DFT results

Task: estimate the RPBE//r2SCAN+rVV10 result for the reaction Zr(OiPr)4* → Zr vacancy + Zr(OiPr)4(g) at a top Zr atom (originally bonded to 6 F; already out on the surface, 6.4 Å from its lattice site) on fluorinated (-111)-oriented slab of monoclinic ZrO2 with 18.0 × 10¹⁴ fluorine atoms per cm² (in a rebuilt form of the surface, 1.33 nm² cell) (remark: not checked against measurements; includes a rearrangement of the surface; the surface has many rebuilt forms, and lower ones may exist; the surface is metastable, as it has a lower form).
Answer: energy change on desorption of the etch product -0.24 eV

Task: estimate the ωB97M-V//r2SCAN+rVV10 result for the reaction Hf(OCH3)3* + F* → HfF(OCH3)3(g) at the added Hf atom (originally bonded to 6 F) on HfF4(100) with one added HfF4 unit (1.52 nm² cell) (remark: not checked against measurements).
Answer: energy change on desorption of the etch product 3.19 eV